Computed values

## Mo (Im-3m), suspended (110)-oriented film, 2.9 nm in thickness,, 13 layers of atoms, upper face decorated with ordered hydrogen adatoms (7.1 nm⁻²), J ∥ [1-1-1], T = 300 K
PBEsol on rescaled r2SCAN geometries results
remark: not checked against measurements
ballistic conductance per width (Fermi level shifted by -0.2 eV): 41.5 G₀/nm
ballistic conductance per width (Fermi level shifted by -0.1 eV): 42.8 G₀/nm
ballistic conductance per width (Fermi level shifted by +0.1 eV): 46.6 G₀/nm
ballistic conductance per width (Fermi level shifted by +0.2 eV): 50.7 G₀/nm

## CoSi2 (Fm-3m), free-standing 0.61 nm thick (111) film, 6 atomic layers, both faces Si-terminated and cut 0.77 Å above the next Co layer, with 8.2 O atoms/nm² adsorbed in an ordered layer on the top face, 300 K, current along [1-21]
r2SCAN results
remark: not checked against measurements
ballistic conductance per width (Fermi level shifted by -0.2 eV): 5.14 G₀/nm
ballistic conductance per width (Fermi level shifted by -0.1 eV): 6.94 G₀/nm
ballistic conductance per width (Fermi level shifted by +0.1 eV): 6.41 G₀/nm
ballistic conductance per width (Fermi level shifted by +0.2 eV): 5.87 G₀/nm

## AlRu (Pm-3m), suspended (100)-oriented film, 3.13 nm in thickness,, 21 atomic planes, both outermost planes Al, [011] transport at 300 K
r2SCAN results
remark: not checked against measurements
ballistic conductance per width (Fermi level shifted by -0.2 eV): 53.6 G₀/nm
ballistic conductance per width (Fermi level shifted by -0.1 eV): 49.4 G₀/nm
ballistic conductance per width (Fermi level shifted by +0.1 eV): 41.2 G₀/nm
ballistic conductance per width (Fermi level shifted by +0.2 eV): 35.6 G₀/nm

## Ir (Fm-3m), free-standing 2.31 nm thick (100) film, 12 atomic layers, 300 K, current along [011]
PBEsol on rescaled r2SCAN geometries results
remark: not checked against measurements
ballistic conductance per width: 49.0 G₀/nm
ballistic conductance per cross-sectional area: 1.65 ×10¹⁵ S/m²
ratio to the bulk's ballistic conductance per area: 0.808
ratio to the bulk's conductivity (at the same constant relaxation time): 0.666

## NiSi (Pnma), suspended (100)-oriented film, 1.79 nm in thickness,, atomic layers: 28, termination: Si on Ni (both faces), unrelaxed first interlayer spacing: 0.87 Å, temperature: 300 K, current direction: [010]
r2SCAN results
remark: not checked against measurements
ballistic conductance per width (Fermi level shifted by -0.2 eV): 12.7 G₀/nm
ballistic conductance per width (Fermi level shifted by -0.1 eV): 12.9 G₀/nm
ballistic conductance per width (Fermi level shifted by +0.1 eV): 11.7 G₀/nm
ballistic conductance per width (Fermi level shifted by +0.2 eV): 10.6 G₀/nm

## AlRh (Pm-3m), suspended (110)-oriented film, 1.47 nm in thickness,, at 300 K, for charge transport in the [001] direction in a slab of 7 atomic planes
PBEsol + non-self-consistent spin-orbit coupling on rescaled r2SCAN geometries results
remark: not checked against measurements
ballistic conductance per width (Fermi level shifted by -0.2 eV): 10.5 G₀/nm
ballistic conductance per width (Fermi level shifted by -0.1 eV): 11.0 G₀/nm
ballistic conductance per width (Fermi level shifted by +0.1 eV): 11.1 G₀/nm
ballistic conductance per width (Fermi level shifted by +0.2 eV): 11.0 G₀/nm

## WC (P-6m2), free-standing 1.26 nm thick (10-10) film, 10 atomic layers, unlike faces with the top one C-terminated, 300 K, current along [0001]
PBEsol on rescaled r2SCAN geometries results
remark: not checked against measurements; functionals differ widely on its moments
ballistic conductance per width (Fermi level shifted by -0.2 eV): 10.4 G₀/nm
ballistic conductance per width (Fermi level shifted by -0.1 eV): 10.7 G₀/nm
ballistic conductance per width (Fermi level shifted by +0.1 eV): 11.1 G₀/nm
ballistic conductance per width (Fermi level shifted by +0.2 eV): 10.4 G₀/nm

## AlIr (Pm-3m), suspended (111)-oriented film, 1.82 nm in thickness,, 21 atomic planes, both outermost planes Al, [1-21] transport at 300 K
PBEsol on rescaled r2SCAN geometries results
remark: not checked against measurements
ballistic conductance per width: 9.04 G₀/nm
ballistic conductance per cross-sectional area: 0.386 ×10¹⁵ S/m²
ratio to the bulk's ballistic conductance per area: 1.19
ratio to the bulk's conductivity (at the same constant relaxation time): 0.955

## Rh (Fm-3m), suspended (111)-oriented film, 3.08 nm in thickness,, at 300 K, for charge transport in the [10-1] direction in a slab of 14 atomic planes
PBEsol + non-self-consistent spin-orbit coupling on rescaled r2SCAN geometries results
remark: not checked against measurements; functionals differ widely on its moments
ballistic conductance per width: 72.6 G₀/nm
ballistic conductance per cross-sectional area: 1.84 ×10¹⁵ S/m²
ratio to the bulk's ballistic conductance per area: 0.806
ratio to the bulk's conductivity (at the same constant relaxation time): 0.659

## Pt (Fm-3m), suspended (111)-oriented film, 2.94 nm in thickness,, at 300 K, for charge transport in the [1-21] direction in a slab of 13 atomic planes
r2SCAN on rescaled PBEsol geometries results
remark: not checked against measurements
ballistic conductance per width: 64.9 G₀/nm
ballistic conductance per cross-sectional area: 1.70 ×10¹⁵ S/m²
ratio to the bulk's ballistic conductance per area: 0.825
ratio to the bulk's conductivity (at the same constant relaxation time): 0.714

## Ag (Fm-3m), suspended (110)-oriented film, 0.73 nm in thickness,, at 300 K, for charge transport in the [001] direction in a slab of 5 atomic planes
r2SCAN results
remark: not checked against measurements
ballistic conductance per width: 7.48 G₀/nm
ballistic conductance per cross-sectional area: 0.799 ×10¹⁵ S/m²
ratio to the bulk's ballistic conductance per area: 0.933
ratio to the bulk's conductivity (at the same constant relaxation time): 0.786

## Co (P6<sub>3</sub>/mmc), suspended (11-20)-oriented film, 0.74 nm in thickness,, at 300 K, for charge transport in the [1-100] direction in a slab of 6 atomic planes
RPBE on rescaled PBEsol geometries results
remark: not checked against measurements
ballistic conductance per width (Fermi level shifted by -0.2 eV): 7.84 G₀/nm
ballistic conductance per width (Fermi level shifted by -0.1 eV): 7.39 G₀/nm
ballistic conductance per width (Fermi level shifted by +0.1 eV): 8.01 G₀/nm
ballistic conductance per width (Fermi level shifted by +0.2 eV): 8.77 G₀/nm

## Al3Sc (Pm-3m), free-standing 1.89 nm thick (111) film, 8 atomic layers, with 3.5 H atoms/nm² adsorbed in an ordered layer on the top face, 300 K, current along [1-21]
PBEsol on rescaled r2SCAN geometries results
remark: not checked against measurements
ballistic conductance per width: 8.06 G₀/nm
ballistic conductance per cross-sectional area: 0.332 ×10¹⁵ S/m²
ratio to the bulk's ballistic conductance per area: 0.586
ratio to the bulk's conductivity (at the same constant relaxation time): 0.340
ratio to the clean film's ballistic conductance (along the same crystal direction): 0.894

## MoP (P-6m2), suspended (10-10)-oriented film, 0.84 nm in thickness,, 6-atomic-layer slab, asymmetrically terminated, topmost layer P, 300 K, J ∥ [0001]
r2SCAN results
remark: not checked against measurements
ballistic conductance per width: 8.12 G₀/nm
ballistic conductance per cross-sectional area: 0.749 ×10¹⁵ S/m²
ratio to the bulk's ballistic conductance per area: 1.02
ratio to the bulk's conductivity (at the same constant relaxation time): 0.525

## Ru (P6<sub>3</sub>/mmc), suspended (10-10)-oriented film, 0.7 nm in thickness,, 6-atomic-layer film at 300 K, current flow parallel to [1-210], two Ru-terminated surfaces with a first interlayer distance of 0.78 Å as cleaved, 8.7 H adatoms per nm² in an ordered array on the upper one
r2SCAN results
remark: not checked against measurements; magnetic here, unlike the bulk, perhaps spuriously; functionals differ widely on its moments
ballistic conductance per width: 13.3 G₀/nm
ballistic conductance per cross-sectional area: 1.47 ×10¹⁵ S/m²
ratio to the bulk's ballistic conductance per area: 1.01
ratio to the bulk's conductivity (at the same constant relaxation time): 0.738
share of the ballistic conductance in the majority spin channel: 47 %
ratio to the clean film's ballistic conductance (along the same crystal direction): 0.904

## Os (P6<sub>3</sub>/mmc), suspended (0001)-oriented film, 1.08 nm in thickness,, at 300 K, for charge transport in the [1-100] direction in a slab of 5 atomic planes
RPBE on rescaled r2SCAN geometries results
remark: not checked against measurements
ballistic conductance per width: 21.7 G₀/nm
ballistic conductance per cross-sectional area: 1.54 ×10¹⁵ S/m²
ratio to the bulk's ballistic conductance per area: 1.38
ratio to the bulk's conductivity (at the same constant relaxation time): 1.08

## Cu (Fm-3m), suspended (100)-oriented film, 0.72 nm in thickness,, 4 layers of atoms, upper face decorated with ordered fluorine adatoms (7.8 nm⁻²), J ∥ [001], T = 300 K
PBEsol on rescaled r2SCAN geometries results
remark: not checked against measurements
ballistic conductance per width: 5.74 G₀/nm
ballistic conductance per cross-sectional area: 0.624 ×10¹⁵ S/m²
ratio to the bulk's ballistic conductance per area: 0.558
ratio to the bulk's conductivity (at the same constant relaxation time): 0.362
ratio to the clean film's ballistic conductance (along the same crystal direction): 0.553

## AlCo (Pm-3m), suspended (110)-oriented film, 0.8 nm in thickness,, 4 layers of atoms, upper face decorated with ordered nitrogen adatoms (8.9 nm⁻²), J ∥ [001], T = 300 K
RPBE on rescaled PBEsol geometries results
remark: not checked against measurements
ballistic conductance per width (Fermi level shifted by -0.2 eV): 7.27 G₀/nm
ballistic conductance per width (Fermi level shifted by -0.1 eV): 4.53 G₀/nm
ballistic conductance per width (Fermi level shifted by +0.1 eV): 5.37 G₀/nm
ballistic conductance per width (Fermi level shifted by +0.2 eV): 5.39 G₀/nm

## MoSi<sub>2</sub> (I4/mmm), suspended (001)-oriented film, 1.17 nm in thickness,, 9 atomic layers, Si termination top and bottom, bulk-truncated d<sub>12</sub>(Si–Mo) = 1.29 Å, ordered Cl adatoms (9.7 nm⁻²) on the top face only, 300 K, I ∥ [010]
r2SCAN results
remark: not checked against measurements; the adsorbed atoms are so close that they probably repel and overlap
ballistic conductance per width: 5.21 G₀/nm
ballistic conductance per cross-sectional area: 0.344 ×10¹⁵ S/m²
ratio to the bulk's ballistic conductance per area: 3.18
ratio to the bulk's conductivity (at the same constant relaxation time): 2.37
ratio to the clean film's ballistic conductance (along the same crystal direction): 1.54

## Au (Fm-3m), suspended (111)-oriented film, 3.1 nm in thickness,, at 300 K, for charge transport in the [10-1] direction in a slab of 13 atomic planes
PBEsol on rescaled r2SCAN geometries results
remark: not checked against measurements
ballistic conductance per width: 36.3 G₀/nm
ballistic conductance per cross-sectional area: 0.919 ×10¹⁵ S/m²
ratio to the bulk's ballistic conductance per area: 1.00
ratio to the bulk's conductivity (at the same constant relaxation time): 0.947

## NbAs (I4<sub>1</sub>md), suspended (001)-oriented film, 1.18 nm in thickness,, 8-atomic-layer slab, asymmetrically terminated with niobium on top, at 300 K, conduction along the high-conductance in-plane <100> axis
r2SCAN results
remark: not checked against measurements; magnetic here, unlike the bulk, perhaps spuriously
ballistic conductance per width (Fermi level shifted by -0.2 eV): 5.89 G₀/nm
ballistic conductance per width (Fermi level shifted by -0.1 eV): 5.41 G₀/nm
ballistic conductance per width (Fermi level shifted by +0.1 eV): 4.07 G₀/nm
ballistic conductance per width (Fermi level shifted by +0.2 eV): 4.28 G₀/nm

## CuAl2 (I4/mcm), free-standing 0.99 nm thick (110) film, 9 atomic layers, both faces Al-terminated and cut 1.35 Å above the next Al layer, with 4.9 O atoms/nm² adsorbed in an ordered layer on the top face, 300 K, current along [1-1-1]
RPBE on rescaled r2SCAN geometries results
remark: not checked against measurements
ballistic conductance per width (Fermi level shifted by -0.2 eV): 7.31 G₀/nm
ballistic conductance per width (Fermi level shifted by -0.1 eV): 7.43 G₀/nm
ballistic conductance per width (Fermi level shifted by +0.1 eV): 7.31 G₀/nm
ballistic conductance per width (Fermi level shifted by +0.2 eV): 6.77 G₀/nm

## NbP (I4<sub>1</sub>md), suspended (112)-oriented film, 0.44 nm in thickness,, 4-atomic-layer slab, asymmetrically terminated, topmost layer Nb, 300 K, J ∥ [1-10]
PBEsol + non-self-consistent spin-orbit coupling on rescaled r2SCAN geometries results
remark: not checked against measurements; very sensitive to the Fermi level
ballistic conductance per width: 0.386 G₀/nm
ballistic conductance per cross-sectional area: 0.0690 ×10¹⁵ S/m²
ratio to the bulk's ballistic conductance per area: 1.07
ratio to the bulk's conductivity (at the same constant relaxation time): 0.465

## W (Im-3m), suspended (100)-oriented film, 1.11 nm in thickness,, at 300 K, for charge transport in the [011] direction in a slab of 7 atomic planes
RPBE on rescaled r2SCAN geometries results
remark: not checked against measurements; the relaxation wasn't fully converged; functionals differ widely on its moments
ballistic conductance per width (Fermi level shifted by -0.2 eV): 10.4 G₀/nm
ballistic conductance per width (Fermi level shifted by -0.1 eV): 11.7 G₀/nm
ballistic conductance per width (Fermi level shifted by +0.1 eV): 13.8 G₀/nm
ballistic conductance per width (Fermi level shifted by +0.2 eV): 13.9 G₀/nm